First-principles data

With rev-vdW-DF2, we obtain for dissociation of adsorbed PH₃ into PH₂* and H* on Al-terminated NiAl(100) a TS P···H distance (bond cleavage) of 1.56 Å, a ν‡ (magnitude of the imaginary frequency, fixed slab) of 782 cm^-1, a net Bader charge of the adsorbate at the transition state of -0.60 e and an E_ZPE(TS) − E_ZPE(IS) of -0.10 eV.